DFT results

second transition state in the aqueous cleavage of the Ga-As bond of Ga(OH)2(H2O)-AsH2 (a cluster model of GaAs) by acetic acid, 3 further explicit waters, etchant at 1 mol/L, a path on which the metal first binds the new group; at this point: H transfer
functional: ωB97M-V/SMD//B3LYP-D4
WBI(Ga–As_leaving): 0.81
net atomic charge of the gallium centre from intrinsic atomic orbitals: 1.13 e
charge of the departing As atom in the intrinsic atomic orbital basis: 0.15 e

Pd diffusion in bulk hcp Ru
functional: r2SCAN meta-GGA
remark: this method missed its lab check
E_m(Pd_Ru–V_Ru): 2.38 eV

a single V adatom on Pt(100)
functional: r²SCAN+rVV10
remark: this method missed its lab check on barriers; functionals disagree on its spin
E_a for hopping along the fast-diffusion direction: 1.374 eV
activation energy for adatom exchange with a surface atom: 0.359 eV

additional Cl atom in a-Ru37Ta37N26, in one cell, at the most stable site, with nearby atoms Ru 2.40, Ta 2.47, Ru 2.55, Ta 2.76, Ta 2.86, Ta 3.07, Ta 3.13 Å away, without zero-point energy
functional: PBEsol on rescaled r²SCAN geometries
remark: not checked against measurements; a most stable site has a host atom moved to another place, and a lower one may have been missed; a learned potential made the glass
solution energy E_sol at the lowest-energy site (per atom, referenced to Cl2 gas): 0.35 eV